{"formula": "GdBiS₃", "sg": "R3c", "xc": "r2SCAN meta-GGA", "bulk modulus [GPa]": 61}
{"formula": "MgOsO₄", "sg": "Cmmm", "xc": "r2SCAN meta-GGA", "bulk modulus [GPa]": 168}
{"formula": "Sc₂Ta₂C₃", "sg": "C2/m", "xc": "r2SCAN meta-GGA", "bulk modulus [GPa]": 176}
{"formula": "Y2IrTe", "sg": "R-3m", "xc": "r²SCAN+rVV10", "bulk modulus [GPa]": 78}
{"formula": "LiGeTaO5", "sg": "P21/c", "xc": "r2SCAN meta-GGA", "bulk modulus [GPa]": 116}
{"formula": "SiSe", "sg": "Cmc2₁", "xc": "r2SCAN meta-GGA", "bulk modulus [GPa]": 22}
{"formula": "PmMg2Ir", "sg": "Cmcm", "xc": "r2SCAN meta-GGA", "bulk modulus [GPa]": 71}
{"formula": "Ba₂Ni₆As₅", "sg": "I4/mmm", "xc": "r2SCAN meta-GGA", "bulk modulus [GPa]": 84}
{"formula": "Ca₂Bi₂Te₅", "sg": "P-3m1", "xc": "r²SCAN+rVV10", "bulk modulus [GPa]": 32}
{"formula": "α-BaAl₂Ge₂", "xc": "r2SCAN meta-GGA", "bulk modulus [GPa]": 58}
{"formula": "double perovskite LiLa₂RuO₆", "xc": "r²SCAN+U", "bulk modulus [GPa]": 105}
{"formula": "CaPtCu₄", "sg": "P-6m2", "xc": "r2SCAN meta-GGA", "bulk modulus [GPa]": 120}
{"formula": "L12 LuPt₃", "sg": "Pm-3m", "xc": "r2SCAN meta-GGA", "bulk modulus [GPa]": 202}
{"formula": "Pr₃AsBr₃", "sg": "I4₁32", "xc": "r²SCAN+rVV10", "bulk modulus [GPa]": 38}
{"formula": "AgIn₃₁Te₁₆Se₃₂", "sg": "Cm", "xc": "r²SCAN+rVV10", "bulk modulus [GPa]": 18}
{"formula": "CaCu₂Si₂", "sg": "I4/mmm", "xc": "r2SCAN meta-GGA", "bulk modulus [GPa]": 101, "experiment": "bulk modulus = 93 GPa"}